| formula | case | method | result |
|---|---|---|---|
| aqueous [VOCl(OH)(H2O)3]⁺ | distorted octahedral, singlet | ωB97M-V/SMD//B3LYP-D4 with no outer waters | WBO(V–Cl) 0.79; Wiberg bond order between V and the oxo ligand 2.19; V–OH Wiberg bond index 1.13; minimum V–water Wiberg bond order 0.16; highest WBI among the V–H2O bonds 0.33 |
| aqueous [VCl(H2O)5]⁺ | octahedral, quartet | ωB97M-V/SMD//B3LYP-D4 with no outer waters | WBO(V–Cl) 0.39; minimum V–water Wiberg bond order 0.23; highest WBI among the V–H2O bonds 0.24 |
| aqueous [VOCl(OH)2(H2O)]⁻ | trigonal bipyramidal, doublet | ωB97M-V/SMD//B3LYP-D4 with no outer waters | WBO(V–Cl) 0.50; Wiberg bond order between V and the oxo ligand 1.85; V–OH Wiberg bond index 0.64; Wiberg bond index for V–O(aqua) 0.26 |
| VOCl₂(OH)₂²⁻ (aq) | trigonal bipyramidal, doublet | ωB97M-V/SMD//B3LYP-D4 with no outer waters | WBO(V–Cl) 0.42; Wiberg bond order between V and the oxo ligand 1.83; V–OH Wiberg bond index 0.63 |